Computed values

crystal; symmetry; case; theory; remark; result
planar-constrained hexagonal h-GaN with 8.33% of the cations replaced by Mg and 8.33% by Ti; -; in-plane cell vectors of the wurtzite phase's (0001) plane scaled by 0% biaxial strain, one special quasi-random Ga40Mg4Ti4N48 cell; LDA; not checked against measurements; ΔE vs. wurtzite film 450.7 meV per formula unit
free-standing 2H-MoTe2 monolayer with Bi at the Mo site; -; -; rev-vdW-DF2; such values missed their lab check; "charge-state transition level (1-/2-) referenced to the VBM 1.38 eV; charge-state transition level (1-/2-) under the CBM -0.28 eV; ε(-1/-2) vs. vacuum -3.70 eV"
MgO; Fm-3m; Ni on Mg's site, in its lowest form at each charge; r2SCAN; not checked against measurements; "relaxation volume at charge +1, Fermi level at the top of the valence band -1.7 Å3; charge-state +1 relaxation volume, Fermi level pinned to the conduction band edge 8.1 Å3"
amorphous In-Zn mixed oxide with a molar In-to-Zn ratio of 1:5; -; "O atom (neighbours Zn at 1.90 Å (which has 3 O), Zn at 1.92 Å (4 O), Zn at 2.01 Å (4 O), Zn at 2.04 Å (4 O); 2.4 Å from the defect) at an O vacancy (charge +2; the missing O was bonded to 4 Zn; nearest metals Zn at 1.9 Å, Zn at 2.3 Å, Zn at 2.3 Å, Zn at 2.6 Å and Zn at 3.1 Å), 1 eV broadening, energies calibrated against the measured ZnO peak"; r2SCAN with half a core hole; "such values missed their lab check; a learned potential made the glass"; "O K-edge onset energy (σ = 0.25 Mb) 531.61 eV; intensity-weighted mean energy of the O K-edge absorption (528–548 eV) 539.14 eV; O K-edge NEXAFS peak position (1st of 3) 534.9 eV; O K-edge XAS peak position (peak 2 of 3) 540.5 eV; O K-edge photoabsorption peak location (no. 3 of 3) 542.5 eV"
vacant O site near the interface of SiO2 on both polar faces of Al0.25Ga0.75N; -; 5.9 Å into the amorphous SiO2 from interface 1, the metal face, (0001), of Al0.25Ga0.75N against SiO2, total charge +1, reaction: among the atoms of Si-H-Si, a step that breaks O-Si and Si-H and forms Ga-O and O-H; r2SCAN + transition-state theory with a kT/h prefactor; "one path at one site in one model; a more direct path may be much lower; may include a change elsewhere in the stack; not checked against measurements"; "common logarithm of the forward rate coefficient in s⁻¹, with zero-point correction, at 125 °C -33.0; common logarithm of the forward rate coefficient in s⁻¹, with zero-point correction, at 400 °C -14.0; log10 k_−1 (k_−1 in s⁻¹, reverse step, ZPE-corrected) at 125 °C 8.5; log10 k_−1 (k_−1 in s⁻¹, reverse step, ZPE-corrected) at 400 °C 10.5"
reaction Al(CH3CH(CH2)CH3)2(acac)* → Al(CH3CH(CH2)CH3)2* + acac* on Al/Cu-terminated θ-CuAl2(101); -; acac: acetylacetonate; rev-vdW-DF2; -; "length of the breaking Al-O bond in the transition state 2.48 angstrom; modulus of the imaginary harmonic frequency of the transition structure on a rigid slab 79 cm^-1; net adsorbate charge at the transition state from Bader analysis -0.54 e"
clean Ru(0001) surface; -; "band of the bend of CH bonded to two C and Ru (the 6th highest in wavenumber of 7 such; 3 modes per cell) at the reacting site after the step RuCp2 → Ru(C5H5)* + C5H5*, 1.0 nm² supercell"; r2SCAN+rVV10; "such values missed their lab check in r2SCAN+rVV10; the product may have lower forms"; "position of the band's lowest-lying mode in the harmonic approximation 875 cm^-1; maximum harmonic wavenumber among the band's modes 881 cm^-1"
H2 adsorbed on Mo(321) precovered with 3.6 N(CH3)2 per nm²; -; 1.11 nm² cell; rev-vdW-DF2; "this method missed its lab check on clean surfaces; an adsorbed state may be short-lived; it may split as it lands"; "adsorption energy E_ads (negative = bound) -0.33 eV; change in adsorbate binding energy from the clean surface (positive = weakened, negative = strengthened) 0.12 eV"